Crystal	Space group	Theory	Result
Pd₅Zn₂	C2/c	r²SCAN	Pd 4d partial density of states at the Fermi level per eV per Pd atom 0.39; Zn 3d partial density of states at the Fermi level per eV per Zn atom 0.005
LaCuAu₁₁	C2/m	r²SCAN	La 5d partial density of states at the Fermi level per eV per La atom 0.58; La 4f partial density of states at the Fermi level per eV per La atom 0.094; Cu 3d partial density of states at the Fermi level per eV per Cu atom 0.12; Au 5d partial density of states at the Fermi level per eV per Au atom 0.075
Co₂NiGa₂	Cmcm	r²SCAN	Co 3d partial density of states at the Fermi level per eV per Co atom 0.64; Ni 3d partial density of states at the Fermi level per eV per Ni atom 0.50; Ga 4s partial density of states at the Fermi level per eV per Ga atom 0.032; Ga 4p partial density of states at the Fermi level per eV per Ga atom 0.18
RuCuZn₂	Fm3̄m	r²SCAN	Ru 4d partial density of states at the Fermi level per eV per Ru atom 0.58; Cu 3d partial density of states at the Fermi level per eV per Cu atom 0.040; Zn 3d partial density of states at the Fermi level per eV per Zn atom 0.014
Hf2TaAlB8	P6/mmm	r²SCAN	Hf 5d partial density of states at the Fermi level per eV per Hf atom 0.39; Ta 5d partial density of states at the Fermi level per eV per Ta atom 0.46; Al 3p partial density of states at the Fermi level per eV per Al atom 0.020; B 2p partial density of states at the Fermi level per eV per B atom 0.074
Ba₄Pd₃	I4̄3d	r²SCAN	Ba 5d partial density of states at the Fermi level per eV per Ba atom 0.48; Pd 4d partial density of states at the Fermi level per eV per Pd atom 0.044
Y12Co5Ag	Immm	r²SCAN	Y 4d partial density of states at the Fermi level per eV per Y atom 0.68; Co 3d partial density of states at the Fermi level per eV per Co atom 0.40; Ag 4d partial density of states at the Fermi level per eV per Ag atom 0.033
La₄RuTe₃	P2/c	r²SCAN+rVV10	La 5d partial density of states at the Fermi level per eV per La atom 0.38; La 4f partial density of states at the Fermi level per eV per La atom 0.034; Ru 4d partial density of states at the Fermi level per eV per Ru atom 0.085; Te 5s partial density of states at the Fermi level per eV per Te atom 0.002; Te 5p partial density of states at the Fermi level per eV per Te atom 0.040
MgRuSb	P4/nmm	r²SCAN	Ru 4d partial density of states at the Fermi level per eV per Ru atom 0.80; Sb 5s partial density of states at the Fermi level per eV per Sb atom 0.043; Sb 5p partial density of states at the Fermi level per eV per Sb atom 0.53
SrCu₁₀In	Pmmm	r²SCAN	Sr 4d partial density of states at the Fermi level per eV per Sr atom 0.39; Cu 3d partial density of states at the Fermi level per eV per Cu atom 0.10; In 5s partial density of states at the Fermi level per eV per In atom 0.12; In 5p partial density of states at the Fermi level per eV per In atom 0.79
Zr2Fe3Ge	P63/mmc	r²SCAN	Zr 4d partial density of states at the Fermi level per eV per Zr atom 0.49; Fe 3d partial density of states at the Fermi level per eV per Fe atom 0.40; Ge 4s partial density of states at the Fermi level per eV per Ge atom 0.017; Ge 4p partial density of states at the Fermi level per eV per Ge atom 0.18
Y₄GeSbTe₂	P2/m	r²SCAN+rVV10	Y 4d partial density of states at the Fermi level per eV per Y atom 0.41; Ge 4s partial density of states at the Fermi level per eV per Ge atom 0.002; Ge 4p partial density of states at the Fermi level per eV per Ge atom 0.074; Sb 5s partial density of states at the Fermi level per eV per Sb atom 0.002; Sb 5p partial density of states at the Fermi level per eV per Sb atom 0.065; Te 5s partial density of states at the Fermi level per eV per Te atom 0.002
Gd2ThP3	Immm	r²SCAN	Gd 5d partial density of states at the Fermi level per eV per Gd atom 0.36; Gd 4f partial density of states at the Fermi level per eV per Gd atom 0.039; Th 6d partial density of states at the Fermi level per eV per Th atom 0.40; Th 5f partial density of states at the Fermi level per eV per Th atom 0.17; P 3p partial density of states at the Fermi level per eV per P atom 0.072
MgRhIn	P42/mmc	r²SCAN	Rh 4d partial density of states at the Fermi level per eV per Rh atom 0.35; In 5s partial density of states at the Fermi level per eV per In atom 0.058; In 5p partial density of states at the Fermi level per eV per In atom 0.41
TaPtZn	P6̄2m	r²SCAN	Ta 5d partial density of states at the Fermi level per eV per Ta atom 0.75; Pt 5d partial density of states at the Fermi level per eV per Pt atom 0.34; Zn 3d partial density of states at the Fermi level per eV per Zn atom 0.011
NbIrZn	Cmcm	r²SCAN	Nb 4d partial density of states at the Fermi level per eV per Nb atom 0.74; Ir 5d partial density of states at the Fermi level per eV per Ir atom 0.34; Zn 3d partial density of states at the Fermi level per eV per Zn atom 0.011
CaIrSi	P4/nmm	r²SCAN	Ca 3d partial density of states at the Fermi level per eV per Ca atom 0.55; Ir 5d partial density of states at the Fermi level per eV per Ir atom 0.26; Si 3p partial density of states at the Fermi level per eV per Si atom 0.31
LuRuB₂	Pnma	r²SCAN	Lu 5d partial density of states at the Fermi level per eV per Lu atom 0.38; Lu 4f partial density of states at the Fermi level per eV per Lu atom 0.016; Ru 4d partial density of states at the Fermi level per eV per Ru atom 1.19; B 2p partial density of states at the Fermi level per eV per B atom 0.29
Ti2FeNiIr2In2	P-4m2	r²SCAN	Ti 3d partial density of states at the Fermi level per eV per Ti atom 0.48; Fe 3d partial density of states at the Fermi level per eV per Fe atom 0.65; Ni 3d partial density of states at the Fermi level per eV per Ni atom 0.79; Ir 5d partial density of states at the Fermi level per eV per Ir atom 0.40; In 5s partial density of states at the Fermi level per eV per In atom 0.026; In 5p partial density of states at the Fermi level per eV per In atom 0.22
Ti₂Ni₉Si	P4/mmm	r²SCAN	Ti 3d partial density of states at the Fermi level per eV per Ti atom 0.13; Ni 3d partial density of states at the Fermi level per eV per Ni atom 0.13; Si 3p partial density of states at the Fermi level per eV per Si atom 0.25
Sm₅Ru₁₉P₁₂	P6̄2m	r²SCAN	Sm 5d partial density of states at the Fermi level per eV per Sm atom 0.37; Ru 4d partial density of states at the Fermi level per eV per Ru atom 0.59; P 3p partial density of states at the Fermi level per eV per P atom 0.12
SrMnGa₃	I4̄m2	r²SCAN	Sr 4d partial density of states at the Fermi level per eV per Sr atom 0.21; Mn 3d partial density of states at the Fermi level per eV per Mn atom 0.25; Ga 4s partial density of states at the Fermi level per eV per Ga atom 0.024; Ga 4p partial density of states at the Fermi level per eV per Ga atom 0.20
LaNiGe₂	Cmcm	r²SCAN	La 5d partial density of states at the Fermi level per eV per La atom 0.48; La 4f partial density of states at the Fermi level per eV per La atom 0.088; Ni 3d partial density of states at the Fermi level per eV per Ni atom 0.55; Ge 4s partial density of states at the Fermi level per eV per Ge atom 0.042; Ge 4p partial density of states at the Fermi level per eV per Ge atom 0.26
Sc₃RhIn₂AlGe₂	Amm2	r²SCAN	Ge 4p partial density of states at the Fermi level per eV per Ge atom 0.076
LiEuCo₄P₄	P4/mmm	r²SCAN	Eu 5d partial density of states at the Fermi level per eV per Eu atom 0.47; Eu 4f partial density of states at the Fermi level per eV per Eu atom 0.66; Co 3d partial density of states at the Fermi level per eV per Co atom 0.77; P 3p partial density of states at the Fermi level per eV per P atom 0.28
GaGeTe3	Cmc21	r²SCAN+rVV10	Ga 4s partial density of states at the Fermi level per eV per Ga atom 0.011; Ga 4p partial density of states at the Fermi level per eV per Ga atom 0.050; Ge 4s partial density of states at the Fermi level per eV per Ge atom 0.34; Ge 4p partial density of states at the Fermi level per eV per Ge atom 0.081; Te 5s partial density of states at the Fermi level per eV per Te atom 0.009; Te 5p partial density of states at the Fermi level per eV per Te atom 0.58
Ca₂Ni₃AuGe₄	P4̄m2	r²SCAN	Ca 3d partial density of states at the Fermi level per eV per Ca atom 0.34; Ni 3d partial density of states at the Fermi level per eV per Ni atom 0.55; Au 5d partial density of states at the Fermi level per eV per Au atom 0.17; Ge 4s partial density of states at the Fermi level per eV per Ge atom 0.031; Ge 4p partial density of states at the Fermi level per eV per Ge atom 0.43
CaMgCu	Cmcm	r²SCAN	Ca 3d partial density of states at the Fermi level per eV per Ca atom 0.53; Cu 3d partial density of states at the Fermi level per eV per Cu atom 0.052
TaNiIrAl	F4̄3m	r²SCAN	Ta 5d partial density of states at the Fermi level per eV per Ta atom 0.68; Ni 3d partial density of states at the Fermi level per eV per Ni atom 1.10; Ir 5d partial density of states at the Fermi level per eV per Ir atom 0.35; Al 3p partial density of states at the Fermi level per eV per Al atom 0.21
FePd₂	Immm	r²SCAN	Fe 3d partial density of states at the Fermi level per eV per Fe atom 0.60; Pd 4d partial density of states at the Fermi level per eV per Pd atom 0.24
Mn5Co4Ru	P4/mmm	r²SCAN	Mn 3d partial density of states at the Fermi level per eV per Mn atom 0.56; Co 3d partial density of states at the Fermi level per eV per Co atom 0.60; Ru 4d partial density of states at the Fermi level per eV per Ru atom 0.79
VW14Mo	Cmmm	r²SCAN	V 3d partial density of states at the Fermi level per eV per V atom 0.51; W 5d partial density of states at the Fermi level per eV per W atom 0.28; Mo 4d partial density of states at the Fermi level per eV per Mo atom 0.30